- hydroxylated In₂O₃(111) (bixbyite) carrying 3.4 bridging OH groups per nm², etch step *In + *OH + HF(g) → *In-F + H2O(g) (HF turning OH into H2O), 1.78 nm² surface cell: HSE06-D3(BJ)//r2SCAN+rVV10 calculated gap between the highest occupied and lowest unoccupied levels of the thin slab before reaction, including surface states 2.70 eV, highest occupied orbital energy of the initial slab on the absolute vacuum scale -6.47 eV, slab conduction band minimum (CBM) including surface states, relative to vacuum, before reaction -3.77 eV, calculated thin-slab band gap including surface states after the reaction step and removal of any gaseous product 2.70 eV, E_HOMO − E_vac of the slab (after the step, any gaseous product desorbed) -6.70 eV, lowest unoccupied orbital energy ε_LUMO of the slab relative to E_vac (post-step, any volatile product removed) -4.00 eV